First-principles data

[DFT-HSE06] magnesium mercury titanium nitride Mg3HgTi4N8 (P1, #1): calculated bandgap = 2.8 eV
[HSE03] Ag5Au3 intermetallic (P2/m, #10): calculated bandgap = 0.0 eV